Simulation summary

Ag replacing As in α-As2Te3 (#12) (on the 4i site with 6 Te neighbours at a mean 2.87 Å) was studied in r²SCAN+rVV10 (remark: the spin is unsure; this charge state isn't settled), where its local magnetic moment on the Ag atom in charge state -1, within its PAW sphere equals 0.10 μ_B.